CuRuNb2 (P4/mmm) by DFT-HSE06 => N(E) within ~0.2 eV of EF 0.659 states/eV per atom, ⟨vF⟩ 5.571 10⁵ m/s, arithmetic mean of the Voigt and Reuss shear moduli 62.83 GPa, modulus of elasticity (Hill average) 171.7 GPa, second-order elastic constant C11 245.1 GPa, second-order elastic constant C12 193.0 GPa
Mo4Se5STe2 (P1) by MACE-MPA-0+D3(BJ) (machine-learned potential) => formation enthalpy -0.6 eV per atom